formula & symmetry & system & theory & remark & result \\
\hline
clean (100)-oriented TiN surface & - & reaction Ru(EtCp)2 → C14H17Ru* + H* (by C-H scission, on the surface's metal atoms; Ru(EtCp)2 = bis(ethylcyclopentadienyl)ruthenium) at a full inhibitor layer of hexamethyldisilazane (bound by SiMe3(NHSiMe3) → Si2C6H18N* + ½ H2; 1.7 per nm²), less one molecule per cell,, surface cell area 1.78 nm², p = 10 Pa & transition-state theory on rev-vdW-DF2//r²SCAN+rVV10 & not checked against measurements; from a constrained structure, not a true saddle; its electronic state is in doubt; other bonds change too; with estimated vibrations & log10 of the backward rate constant (s⁻¹) at 250 °C 13.0 \\
GaInO$_{4}$Zn & P2/m & Tc-for-Ga substitution, Ga and Zn ordered in rows, charge +2, spin 1, about Cs symmetry, nucleus: Ga with 4 O at 1.85 to 1.90 Å, 3.26 Å from the atom with the most spin & r²SCAN on HSE06 geometries & the isotropic part lacks core polarization; in a test radical the isotropic part was over 25% off the all-electron value & ⁶⁹Ga isotropic hyperfine coupling 32.3 MHz; dipolar hyperfine coupling T(⁶⁹Ga) (A∥ = A_iso + 2T) 1.54 MHz \\
amorphous Si3N4 with 4.3 F and 4.3 NH per nm² & - & etch step (*N)SiF3 + HCl(g) → *NH + SiClF3(g) (HCl breaking the last Si-N back bond; once the site has reacted with 2 HF), at the Si that starts bonded to F at 1.57, F at 1.57, F at 1.58 and N at 1.68 Å, whose 1.68 Å bond breaks, 1.16 nm² cell & HSE06-D3(BJ)//r²SCAN+rVV10 & one patch of a glass that a learned potential made; one site of one small amorphous model; the reference surface relaxed to a lower form; the surface is metastable, as it has a lower form & calculated electronic band gap of the thin slab prior to the step, with surface states included 5.09 eV; slab valence band maximum (VBM) including surface states, relative to vacuum, before reaction -7.08 eV; lowest unoccupied level of the slab relative to the vacuum level before reaction -1.99 eV \\
acid hydrolysis of the Si–N bond in the silicon nitride cluster model Si(NH₂)F₂-NHSiH₃ by H₃O⁺ in aqueous solution & - & microsolvated by 3 extra waters, 1 mol/L etchant, associative route & ωB97M-V/C-PCM//B3LYP-D4 & this method missed its lab check & free energy of the pre-reaction complex with respect to the isolated reactants at 25 °C 25.3 kJ mol⁻¹; ΔG‡(TS1) vs. separated reactants (Si–O formation, 25 °C) 34.5 kJ mol⁻¹; G(first intermediate, adduct) − G(separated reactants) at 25 °C -8.7 kJ mol⁻¹; Gibbs free energy of the second intermediate (adduct) relative to the separated reactants at 25 °C -1.2 kJ mol⁻¹; free energy at 25 °C of the third activated complex (2 hydrogen transfers) with the separated reactants taken as zero 2.8 kJ mol⁻¹; free energy of adduct intermediate IM3 with respect to the isolated reactants at 25 °C -40.8 kJ mol⁻¹ \\
α-Al₂O₃ & R3̄c & W incorporated on the Al sublattice (W_Al), neutral defect with 3 unpaired electrons, directionally averaged & HSE06 (partly with r²SCAN force constants) + T-matrix and Boltzmann transport & the same calculation in r2SCAN missed its lab check; leaves out scattering by the defect's spin or reorientation; may not be converged in the phonon mesh & threshold defect concentration (10% decrease in lattice thermal conductivity κ_lat, 300 K) 1.4e+19 cm^-3; threshold defect concentration (50% decrease in lattice thermal conductivity κ_lat, 300 K) 2.6e+20 cm^-3 \\
pair of neutral F and Te atoms in vacuum & - & lowest state found, referenced to the free atoms & scalar-relativistic LDA & not checked against measurements & interatomic potential at 1.8 Å -4.742 eV \\
slab model of the orthorhombic Pca21 ZrO₂ (111) surface (free-standing, 8 cation layers) & - & c as the polar axis, uptake of 4 H₂O per surface plus transfer of 1 H⁺ from the positive to the negative surface, cell area 46 Å² & r²SCAN+rVV10 & not checked against measurements & surface stress component parallel to the 7.17 Å lattice vector (positive = tensile) 1.17 N/m; surface stress perpendicular to the 7.17 Å cell edge (tensile positive) 0.74 N/m; abs. shear surface stress (along the 7.17 Å cell axis) 0.01 N/m \\
Si0.5Ge0.5(100)-(2×1), with one H on each dimer atom, after replacing 6.5 H per nm² by Cl & - & removal of one surface atom as GeCl4(g), 1.23 nm² cell & rev-vdW-DF2//r²SCAN+rVV10 & not checked against measurements; an upper bound; one random arrangement of the alloy & lowest-energy removal cost among the sites examined, any ligands taken off the surface 6.21 eV \\
OH-terminated α-cristobalite SiO₂(101) bearing 4.9 single Si–OH groups per square nanometer & - & Cl atom (bonded to In; accepting an H bond from O; one of 3 alike) of intact adsorbed InCl3, θ = 0.61 nm⁻² & HSE06 ΔSCF on r²SCAN+rVV10 geometries & its lab check passed, but had no case like this & Cl 2p3/2 XPS binding energy referred to the vacuum level of the surface before adsorption and calibrated to a single measured peak 204.89 eV \\
Ga₃Ti₂ & P4/m & r2SCAN lattice parameters and atomic positions & LAK + Boltzmann transport with a constant relaxation time & the same calculation in r2SCAN missed its lab check on Hall coefficients for a constant mean free path; the mean Hall coefficient's sign depends on the scattering that is assumed & ordinary Hall coefficient R0 at 295 K in a weak field parallel to a (negative for electron-like carriers) 1.30 ×10⁻¹⁰ m³/C; ordinary weak-field Hall coefficient at 295 K with the field along the c axis (negative for electron-like carriers) -0.944 ×10⁻¹⁰ m³/C; directional mean of the ordinary Hall coefficient for ωcτ ≪ 1 at 295 K (RH < 0 for electrons) 0.554 ×10⁻¹⁰ m³/C \\
L12 Ga₃Lu & - & r2SCAN lattice parameters and atomic positions & r²SCAN + SOC + Boltzmann transport with a constant mean free path & not checked against measurements & orbital magnetoresistance with the field perpendicular to the current (three-axis average, field × mean free path = 100 T nm) 1.5 %; orbital magnetoresistance with the field perpendicular to the current (three-axis average, field × mean free path = 1000 T nm) 37 %; orbital contribution to the longitudinal magnetoresistance at Bλ = 100 T nm, averaged over x, y and z 1.1 %; orbital contribution to the longitudinal magnetoresistance at Bλ = 1000 T nm, averaged over x, y and z 22 % \\
sphalerite TeZn & - & calculated under the RTA at a temperature of 300 K & PBEsol (partly with r²SCAN force constants) + Boltzmann transport (3- and 4-phonon and isotope scattering) & - & phonon mean-free-path threshold below which 10% of heat conduction occurs 26 nm; phonon mean-free-path threshold below which 50% of heat conduction occurs 570 nm; phonon mean-free-path threshold below which 90% of heat conduction occurs 3000 nm \\
H⁺ release from aqueous [Ni(HSO₄)(H₂O)₅]⁺ to form dissolved [Ni(SO₄)(H₂O)₅] & - & ligand, in any protonation state: sulfate & PBE0-D3(BJ)/SMD//B3LYP-D4 with no outer waters and a literature proton hydration energy & the same calculation in ωB97M-V/SMD missed its lab check; the method's mean absolute error on like measurements is 4.1 log units & acidity constant pK_a at 25 °C -1.3 \\
amorphous In-Ga-Zn oxide (In:Ga:Zn = 1:3:2) & - & Zn atom (neighbours O at 1.89, 1.94 and 1.99 Å; H at 1.68 Å; nearest metal Ga at 3.16 Å; 1.68 Å from the defect) at an O vacancy holding one H (charge 0; as H on metal; the missing O was bonded to 2 Ga and 1 Zn; nearest metals Ga at 1.6 Å, Ga at 1.9 Å, Zn at 2.2 Å, Ga at 3.2 Å and Ga at 3.3 Å) & HSE06 on r²SCAN geometries & a learned potential made the glass; this form is never the stable one in HSE06 & s-projected atomic spin population (PAW sphere) 0.018 electrons; p-orbital spin population in the atom's PAW sphere 0.027 electrons; on-site d spin population (PAW sphere) 0.011 electrons \\
RuAl(110) (clean surface) & - & C atom (bonded to 3 H and C; one of 3 alike) of intact adsorbed AlEt3, θ = 1.00 nm⁻² & PBEsol ΔSCF on r²SCAN+rVV10 geometries & its lab check passed, but had no case like this & C 1s binding energy (referenced to the Fermi level, calibrated to one measured line) 284.12 eV \\
monoclinic HfO2 & P21/c & Li on Hf's site, charge -2, spin 1/2, about C1 symmetry, nucleus: Li with 5 O at 1.93 to 2.27 Å, part of the defect, 2.18 Å from the atom with the most spin & DFT-HSE06 & this charge is never the stable one & A(⁷Li) principal value (smallest in magnitude) 2.63 MHz; intermediate-magnitude principal value of the ⁷Li hyperfine tensor -3.69 MHz; largest-magnitude principal component of the ⁷Li HFC tensor -4.01 MHz \\